DFT results

We ran SevenNet-0 (machine-learned potential) on hexagonal Zn4NiCa (P-6m2) and found that its elastic constant C44 is 24.48 GPa, its Voigt-Reuss-Hill Poisson ratio ν_VRH is 0.356, its speed of sound (longitudinal, polycrystalline) is 3.987 km/s, its speed of sound (shear waves, polycrystal) is 1.883 km/s and its ΘD (elastic) is 246.2 K. We ran PET-OMAD-S (machine-learned potential) on Ca3Sn2Cu2As4 (P-3m1) and found that its elastic constant C44 is 25.64 GPa, its Voigt-Reuss-Hill Poisson ratio ν_VRH is 0.230, its speed of sound (longitudinal, polycrystalline) is 4.104 km/s, its speed of sound (shear waves, polycrystal) is 2.430 km/s and its ΘD (elastic) is 282.9 K. When tetragonal BiCa4Te2Br (I4/mmm) is calculated with BEEF-vdW, the elastic constant C44 is 15.99 GPa, the Voigt-Reuss-Hill Poisson ratio ν_VRH is 0.232, the speed of sound (longitudinal, polycrystalline) is 3.628 km/s, the speed of sound (shear waves, polycrystal) is 2.142 km/s and the ΘD (elastic) is 219.1 K. We ran PBEsol on cubic BiNi2 (Fd-3m) and found that its elastic constant C44 is 35.73 GPa, its maximum spin magnetic moment on a single atom is 0.353 μB, its Voigt-Reuss-Hill Poisson ratio ν_VRH is 0.410, its speed of sound (longitudinal, polycrystalline) is 3.776 km/s, its speed of sound (shear waves, polycrystal) is 1.475 km/s and its ΘD (elastic) is 201.1 K. When tetragonal Cd5SeTe4 (I-4) is calculated with PET-OMAD-S (machine-learned potential), the elastic constant C44 is 19.07 GPa, the Voigt-Reuss-Hill Poisson ratio ν_VRH is 0.356, the speed of sound (longitudinal, polycrystalline) is 3.213 km/s, the speed of sound (shear waves, polycrystal) is 1.521 km/s and the ΘD (elastic) is 158.9 K. We ran HSE06 on hexagonal Rh3CaSiGe (P-6m2) and found that its elastic constant C44 is 92.39 GPa, its Voigt-Reuss-Hill Poisson ratio ν_VRH is 0.270, its speed of sound (longitudinal, polycrystalline) is 6.042 km/s, its speed of sound (shear waves, polycrystal) is 3.393 km/s and its ΘD (elastic) is 441.5 K. We ran MACE-MPA-0 (machine-learned potential) on trigonal scandium oxysulfide (Sc2O2S) (P-3m1) and found that its elastic constant C44 is 83.08 GPa, its Voigt-Reuss-Hill Poisson ratio ν_VRH is 0.259, its speed of sound (longitudinal, polycrystalline) is 7.850 km/s, its speed of sound (shear waves, polycrystal) is 4.475 km/s and its ΘD (elastic) is 617.2 K. We ran SevenNet-l3i5 (machine-learned potential) on monoclinic Pb2CsRbAs2 (C2/m) and found that its elastic constant C44 is 9.06 GPa, its Voigt-Reuss-Hill Poisson ratio ν_VRH is 0.302, its speed of sound (longitudinal, polycrystalline) is 2.440 km/s, its speed of sound (shear waves, polycrystal) is 1.299 km/s and its ΘD (elastic) is 128.9 K. When hexagonal AuSrSi (P-6m2) is calculated with PET-OMat-S (machine-learned potential), the elastic constant C44 is 25.69 GPa, the Voigt-Reuss-Hill Poisson ratio ν_VRH is 0.300, the speed of sound (longitudinal, polycrystalline) is 3.651 km/s, the speed of sound (shear waves, polycrystal) is 1.952 km/s and the ΘD (elastic) is 222.5 K. When rhombohedral SrBaRbO6I (R3) is calculated with MACE-MPA-0 (machine-learned potential), the elastic constant C44 is 15.54 GPa, the Voigt-Reuss-Hill Poisson ratio ν_VRH is 0.310, the speed of sound (longitudinal, polycrystalline) is 3.932 km/s, the speed of sound (shear waves, polycrystal) is 2.062 km/s and the ΘD (elastic) is 256.8 K. When tetragonal Mo2WNb (P4/mmm) is calculated with PET-OMAD-S (machine-learned potential), the elastic constant C44 is 74.96 GPa, the Voigt-Reuss-Hill Poisson ratio ν_VRH is 0.335, the speed of sound (longitudinal, polycrystalline) is 5.449 km/s, the speed of sound (shear waves, polycrystal) is 2.713 km/s and the ΘD (elastic) is 360.6 K. When Pd2CoAu (P4/mmm) is calculated with EAM (force field), the elastic constant C44 is 69.87 GPa, the Voigt-Reuss-Hill Poisson ratio ν_VRH is 0.380, the speed of sound (longitudinal, polycrystalline) is 4.306 km/s, the speed of sound (shear waves, polycrystal) is 1.896 km/s and the ΘD (elastic) is 261.3 K. When rhombohedral GaCuSrBa (R3m) is calculated with PET-MAD-S 1.6 (machine-learned potential), the elastic constant C44 is 2.90 GPa, the Voigt-Reuss-Hill Poisson ratio ν_VRH is 0.308, the speed of sound (longitudinal, polycrystalline) is 2.541 km/s, the speed of sound (shear waves, polycrystal) is 1.338 km/s and the ΘD (elastic) is 135.8 K. When cubic distrontium germanide (Sr2Ge) (Fm-3m) is calculated with AM05, the elastic constant C44 is 11.00 GPa, the Voigt-Reuss-Hill Poisson ratio ν_VRH is 0.267, the speed of sound (longitudinal, polycrystalline) is 3.685 km/s, the speed of sound (shear waves, polycrystal) is 2.077 km/s and the ΘD (elastic) is 207.3 K. When tetragonal Pd4Mo (I4/m) is calculated with MEAM (force field), the elastic constant C44 is 86.68 GPa, the Voigt-Reuss-Hill Poisson ratio ν_VRH is 0.373, the speed of sound (longitudinal, polycrystalline) is 5.010 km/s, the speed of sound (shear waves, polycrystal) is 2.251 km/s and the ΘD (elastic) is 307.8 K. We ran MACE-MPA-0+D3(BJ) (machine-learned potential) on hexagonal CdRbSb (P63/mmc) and found that its elastic constant C44 is 11.33 GPa, its Voigt-Reuss-Hill Poisson ratio ν_VRH is 0.260, its speed of sound (longitudinal, polycrystalline) is 2.981 km/s, its speed of sound (shear waves, polycrystal) is 1.698 km/s and its ΘD (elastic) is 170.3 K. We ran MACE-MPA-0 (machine-learned potential) on trigonal AlYN2 (P3m1) and found that its elastic constant C44 is 20.39 GPa, its Voigt-Reuss-Hill Poisson ratio ν_VRH is 0.385, its speed of sound (longitudinal, polycrystalline) is 6.334 km/s, its speed of sound (shear waves, polycrystal) is 2.738 km/s and its ΘD (elastic) is 378.1 K. When tetragonal AlGa4AgTe8 (P-42m) is calculated with SevenNet-l3i5+D3(BJ) (machine-learned potential), the elastic constant C44 is 24.45 GPa, the Voigt-Reuss-Hill Poisson ratio ν_VRH is 0.283, the speed of sound (longitudinal, polycrystalline) is 3.269 km/s, the speed of sound (shear waves, polycrystal) is 1.800 km/s and the ΘD (elastic) is 191.6 K. We ran PET-OMat-S (machine-learned potential) on tetragonal HgNaCsS2 (I-4m2) and found that its elastic constant C44 is 5.33 GPa, its Voigt-Reuss-Hill Poisson ratio ν_VRH is 0.288, its speed of sound (longitudinal, polycrystalline) is 2.627 km/s, its speed of sound (shear waves, polycrystal) is 1.434 km/s and its ΘD (elastic) is 154.6 K. We ran MACE-MPA-0 (machine-learned potential) on tetragonal AuAgIr2Lu4C2 (I4/mmm) and found that its elastic constant C44 is 36.33 GPa, its Voigt-Reuss-Hill Poisson ratio ν_VRH is 0.344, its speed of sound (longitudinal, polycrystalline) is 3.922 km/s, its speed of sound (shear waves, polycrystal) is 1.910 km/s and its ΘD (elastic) is 242.7 K. We ran MACE-MPA-0 (machine-learned potential) on rhombohedral Al2In2Sb3As (R3m) and found that its elastic constant C44 is 18.16 GPa, its Voigt-Reuss-Hill Poisson ratio ν_VRH is 0.304, its hardness (Vickers, empirical estimate) is 3.158 GPa, its speed of sound (longitudinal, polycrystalline) is 3.929 km/s, its speed of sound (shear waves, polycrystal) is 2.084 km/s and its ΘD (elastic) is 220.3 K. When tetragonal RhGe2 (I4/mcm) is calculated with PET-OMAD-S (machine-learned potential), the elastic constant C44 is 36.92 GPa, the Voigt-Reuss-Hill Poisson ratio ν_VRH is 0.336, the speed of sound (longitudinal, polycrystalline) is 4.836 km/s, the speed of sound (shear waves, polycrystal) is 2.404 km/s and the ΘD (elastic) is 322.6 K. When TiNb2CN2 (I4/mmm) is calculated with PET-MAD-S 1.6 (machine-learned potential), the elastic constant C44 is 100.1 GPa, the Voigt-Reuss-Hill Poisson ratio ν_VRH is 0.279, the speed of sound (longitudinal, polycrystalline) is 7.633 km/s, the speed of sound (shear waves, polycrystal) is 4.227 km/s and the ΘD (elastic) is 636.6 K. When tetragonal Al5PAs4 (I-4) is calculated with PET-OMAD-S (machine-learned potential), the elastic constant C44 is 48.94 GPa, the Voigt-Reuss-Hill Poisson ratio ν_VRH is 0.275, the hardness (Vickers, empirical estimate) is 5.592 GPa, the speed of sound (longitudinal, polycrystalline) is 5.878 km/s, the speed of sound (shear waves, polycrystal) is 3.273 km/s and the ΘD (elastic) is 385.2 K. When PdNiIn2 (Fm-3m) is calculated with PBEsol, the elastic constant C44 is 58.40 GPa, the isotropically averaged Drude plasma energy is 7.238 eV, the orientationally averaged ρλ figure of merit is 8.541 10⁻¹⁶ Ω m², the Voigt-Reuss-Hill Poisson ratio ν_VRH is 0.386, the speed of sound (longitudinal, polycrystalline) is 4.247 km/s and the speed of sound (shear waves, polycrystal) is 1.834 km/s. We ran PBEsol on rhombohedral SnPbSSe (R3m) and found that its elastic constant C44 is 50.92 GPa, its Voigt-Reuss-Hill Poisson ratio ν_VRH is 0.264, its speed of sound (longitudinal, polycrystalline) is 3.793 km/s, its speed of sound (shear waves, polycrystal) is 2.148 km/s and its ΘD (elastic) is 240.2 K. When trigonal Ta2CO (P-3m1) is calculated with SevenNet-l3i5 (machine-learned potential), the elastic constant C44 is 66.93 GPa, the Voigt-Reuss-Hill Poisson ratio ν_VRH is 0.374, the speed of sound (longitudinal, polycrystalline) is 5.823 km/s, the speed of sound (shear waves, polycrystal) is 2.614 km/s and the ΘD (elastic) is 391.5 K. We ran PBEsol on tetragonal MgCaSbH (P4/nmm) and found that its elastic constant C44 is 30.87 GPa, its Voigt-Reuss-Hill Poisson ratio ν_VRH is 0.225, its speed of sound (longitudinal, polycrystalline) is 4.590 km/s, its speed of sound (shear waves, polycrystal) is 2.734 km/s and its ΘD (elastic) is 330.6 K. We ran PET-OMat-S (machine-learned potential) on TaHfWMo (P4mm) and found that its elastic constant C44 is 37.38 GPa, its Voigt-Reuss-Hill Poisson ratio ν_VRH is 0.391, its speed of sound (longitudinal, polycrystalline) is 4.035 km/s, its speed of sound (shear waves, polycrystal) is 1.709 km/s and its ΘD (elastic) is 220.7 K. We ran PET-MAD-S 1.6 (machine-learned potential) on tetragonal Cu2Al3Mo (P4/mmm) and found that its elastic constant C44 is 86.47 GPa, its Voigt-Reuss-Hill Poisson ratio ν_VRH is 0.325, its speed of sound (longitudinal, polycrystalline) is 5.859 km/s, its speed of sound (shear waves, polycrystal) is 2.983 km/s and its ΘD (elastic) is 416.3 K. When hexagonal InV4C2Sb (P-6m2) is calculated with SevenNet-0 (machine-learned potential), the elastic constant C44 is 46.45 GPa, the Voigt-Reuss-Hill Poisson ratio ν_VRH is 0.360, the speed of sound (longitudinal, polycrystalline) is 5.477 km/s, the speed of sound (shear waves, polycrystal) is 2.561 km/s and the ΘD (elastic) is 360.5 K. When Mg2RhAu4 (I4/mmm) is calculated with PET-OMat-S (machine-learned potential), the elastic constant C44 is 52.58 GPa, the Voigt-Reuss-Hill Poisson ratio ν_VRH is 0.333, the speed of sound (longitudinal, polycrystalline) is 3.615 km/s, the speed of sound (shear waves, polycrystal) is 1.808 km/s and the ΘD (elastic) is 228.3 K.